Compound  Space group  System  Theory  Remark  Result
trigonal B6As2PSb3  #157  -  PBE  -  empirically estimated Vickers hardness 15.48 GPa; longitudinal sound velocity vl (polycrystalline) 6.843 km/s; S-wave velocity of the polycrystalline material 4.370 km/s; θD^el 570.4 K
HfSi2N4  Pm  -  PBE  doubtful: it includes the strain energy of another functional's geometry  enthalpy of formation -1.09 eV/atom
hexagonal RuIr  #187  -  LDA  -  a 2.697 Å; unit-cell parameter c 4.277 Å
trigonal ordered Cd0.5Zn0.5Te  #156  -  RPBE  -  theoretical largest gap near EF 0.968 eV; theoretical E_gap (HOMO-LUMO) 0.968 eV
trigonal ordered ZnS0.5Se0.5  #156  (11-20) facet, slab thickness = 9.9 Å  PBEsol+D3(BJ)  doubtful: it includes the strain energy of another functional's geometry  surface energy 0.72 J/m2
rhombohedral Si4C  #160  -  PBEsol  -  density of states within about 0.2 eV of the Fermi energy 0.144 states/eV per atom
ordered Sn0.5Ge0.5Se  -  sheet  HSE06  doubtful  valence band maximum below the vacuum level 5.15 eV
Zr3Al  -  (111) film, thickness ≈ 8 Å  r2SCAN  -  density of states within about 0.2 eV of the Fermi energy 1.687 states/eV per atom
triclinic Si6C5Ge  #1  neutral germanium-on-carbon antisite (Ge_C) (site 2 of 5), 24 atoms per supercell, pure elements as reference  PBE+D3(BJ)  doubtful: it includes the strain energy of another functional's geometry  defect formation enthalpy ΔHf 3.48 eV
orthorhombic Sc2GaN3  #36  (100) facet, slab thickness = 10.7 Å  PBEsol  -  valence band maximum below the vacuum level 2.99 eV
monoclinic CsRbRe2N4F4  #5  -  PET-MAD-S 1.6 (machine-learned potential)  -  mean atomic volume 18.4 Å³/atom
tetragonal ordered ZnSe0.5Te0.5  #115  -  PBEsol  -  a 4.147 Å; unit-cell parameter c 5.843 Å